First-principles data

LiICl<sub>4</sub> [P-1, No. 2]; r²SCAN+rVV10; net moment 0.0 μB/atom
Li5Sr2Cu3N4 [Pmmm]; DFT-r2SCAN; net moment 0.0 μB/atom
PdMg<sub>3</sub> [Fm-3m, No. 225]; DFT-r2SCAN; net moment 0.0 μB/atom
Tl4GeO4 [I41/a]; DFT-r2SCAN; net moment 0.0 μB/atom
NbTeSe [C2/m, No. 12]; vdW-DF3-opt2; net moment 0.0 μB/atom
CuYSi<sub>2</sub> [Cmcm, No. 63]; DFT-r2SCAN; net moment 0.0 μB/atom
Sr2PdH6 [Fm-3m]; DFT-r2SCAN (remark: the magnetic order is undecided); net moment 0.0 μB/atom
Ga<sub>2</sub>O<sub>3</sub> [P2<sub>1</sub>, No. 4]; DFT-r2SCAN; net moment 0.0 μB/atom